{"formula": "MnPS₃ (manganese thiophosphate)", "sg": "C2/m", "case": "uniaxially strained by -0.75% along [010]", "xc": "rev-vdW-DF2", "remark": "doubtful", "harmonic mean of the directional hole effective masses [m0]": 1.036}
{"formula": "PtTe₂ (platinum ditelluride)", "case": "atomically thin sheet, +1.5% uniaxial strain along the shortest lattice vector", "xc": "DFT (PBEsol)", "harmonic mean of the directional hole effective masses [m0]": 0.459, "E(ε) − E(0) [meV/atom]": 1.962, "uniaxial membrane stress (negative in compression) [N/m]": 0.940}
{"formula": "CuSbS₂ (copper antimony disulphide)", "sg": "Pnma", "case": "shear strain of +1.8% between the [100] and [001] directions", "xc": "DFT (PBEsol)", "harmonic mean of the directional hole effective masses [m0]": 2.617, "E(ε) − E(0) [meV/atom]": 0.558, "shear stress component [GPa]": 0.494}
{"formula": "RbAu₃O₂", "sg": "P-3m1", "xc": "DFT-LDA", "harmonic mean of the directional hole effective masses [m0]": 0.624}
{"formula": "moschelite (dimercury diiodide)", "case": "uniaxially strained by -0.75% along [100]", "xc": "DFT-LDA", "remark": "doubtful", "harmonic mean of the directional hole effective masses [m0]": 0.354}
{"formula": "InGaMgO₄", "sg": "R3m", "case": "under uniaxial strain of +1% in the [0001] direction, other dimensions fixed", "xc": "DFT (PBEsol)", "remark": "doubtful", "harmonic mean of the directional hole effective masses [m0]": 2.801}
{"formula": "LaYLu₂O₆", "sg": "Pm", "case": "uniaxially strained by +1% along [100]", "xc": "DFT (PBE)", "harmonic mean of the directional hole effective masses [m0]": 1.106, "E(ε) − E(0) [meV/atom]": 0.440, "σ_uniaxial (tensile > 0) [GPa]": 1.156}
{"formula": "SnPbO₃", "sg": "Amm2", "xc": "AM05", "harmonic mean of the directional hole effective masses [m0]": 1.686}
{"formula": "Ga2S2Te", "sg": "I41md", "case": "-3.6% biaxial strain in the (001) plane", "xc": "DFT (PBEsol)", "harmonic mean of the directional hole effective masses [m0]": 0.425, "E(ε) − E(0) [meV/atom]": 14.88, "mean in-plane stress σ∥ (positive = tensile) [GPa]": -2.637}
{"formula": "CdZnSSe", "sg": "P3m1", "case": "uniaxially strained by +1.2% along [0001]", "xc": "DFT (PBEsol)", "harmonic mean of the directional hole effective masses [m0]": 0.235, "E(ε) − E(0) [meV/atom]": 0.917, "σ_uniaxial (tensile > 0) [GPa]": 1.118}
{"formula": "Ga₃SeS₂", "sg": "C2/m", "case": "(010)-plane biaxial strain: -0.8%", "xc": "DFT-LDA", "harmonic mean of the directional hole effective masses [m0]": 0.279}
{"formula": "KSbO₂", "sg": "C2/c", "xc": "DFT (PBEsol)", "harmonic mean of the directional hole effective masses [m0]": 1.978}
{"formula": "K2CaC2O6", "sg": "R-3m", "case": "-1% biaxial strain in the (0001) plane", "xc": "SCAN", "remark": "doubtful", "harmonic mean of the directional hole effective masses [m0]": 2.200}
{"formula": "ordered ZnS₀.₅Te₀.₅", "sg": "R3m", "xc": "DFT (PBE)", "remark": "doubtful: the gap is so narrow that the bands may be inverted", "harmonic mean of the directional hole effective masses [m0]": 0.187}
{"formula": "cubic NaTaO3", "sg": "Pm-3m", "case": "+4.5% shear strain between [110] and [001]", "xc": "WC", "remark": "doubtful", "harmonic mean of the directional hole effective masses [m0]": 1.618}
{"formula": "GaAlB2N4", "sg": "Cm", "case": "-1% biaxial strain in the (100) plane", "xc": "DFT-LDA", "harmonic mean of the directional hole effective masses [m0]": 0.760}